DFT results

[r2SCAN] LuFe2B2 (space group I4/mmm, No. 139): maximum local moment m_max = 1.88 μB, saturation magnetization = 0.70 T, unsigned degree of spin polarisation at EF = 29 %, energy change from FM to the most stable non-FM ordering = 7 meV per magnetic atom
[r2SCAN] Fe2BeSi (space group P4/mmm, No. 123): maximum local moment m_max = 1.56 μB, saturation magnetization = 0.00 T, unsigned degree of spin polarisation at EF = 0.0 %, energy change from FM to the most stable non-FM ordering = -44 meV per magnetic atom
[r2SCAN] LiMnS2 (space group P2_1/c, No. 14): maximum local moment m_max = 3.68 μB, saturation magnetization = 0.00 T, energy change from FM to the most stable non-FM ordering = -3 meV per magnetic atom
[r2SCAN] ThFe5 (space group P6/mmm, No. 191): maximum local moment m_max = 2.69 μB, saturation magnetization = 1.47 T, unsigned degree of spin polarisation at EF = 59 %, energy change from FM to the most stable non-FM ordering = 132 meV per magnetic atom
[r2SCAN+U] ZnFe2GeO6 (space group R3, No. 146): maximum local moment m_max = 3.94 μB, saturation magnetization = 0.00 T, energy change from FM to the most stable non-FM ordering = -149 meV per magnetic atom
[r2SCAN] Ba2BiRhO6 (space group Fm-3m): maximum local moment m_max = 0.93 μB, saturation magnetization = 0.15 T, unsigned degree of spin polarisation at EF = 92 %, energy change from FM to the most stable non-FM ordering = 16 meV per magnetic atom
[r2SCAN] LaCoSi (space group P4/nmm): maximum local moment m_max = 0.84 μB, saturation magnetization = 0.00 T, unsigned degree of spin polarisation at EF = 0.0 %, energy change from FM to the most stable non-FM ordering = -4 meV per magnetic atom
[r2SCAN] silver(II) oxide (AgO) (space group R-3, No. 148) (remark: the magnetic order is undecided): maximum local moment m_max = 0.10 μB, saturation magnetization = 0.02 T, unsigned degree of spin polarisation at EF = 15 %, energy change from FM to the most stable non-FM ordering = 0.0 meV per magnetic atom
[PBEsol] U2Ru3Ga (space group R-3m, No. 166) (remark: the magnetic order is undecided): maximum local moment m_max = 0.24 μB, saturation magnetization = 0.05 T, unsigned degree of spin polarisation at EF = 25 %, energy change from FM to the most stable non-FM ordering = 0.0 meV per magnetic atom
[r2SCAN+rVV10] MnZn2As2 (space group P-3m1): maximum local moment m_max = 4.39 μB, saturation magnetization = 0.00 T, energy change from FM to the most stable non-FM ordering = -34 meV per magnetic atom
[r2SCAN] V2CrOs2Si (space group P-3m1, No. 164): maximum local moment m_max = 0.79 μB, saturation magnetization = 0.02 T, unsigned degree of spin polarisation at EF = 56 %
[r2SCAN] Mn8Be3B6 (space group Cmmm): maximum local moment m_max = 3.20 μB, saturation magnetization = 1.45 T, unsigned degree of spin polarisation at EF = 1 %, energy change from FM to the most stable non-FM ordering = 5 meV per magnetic atom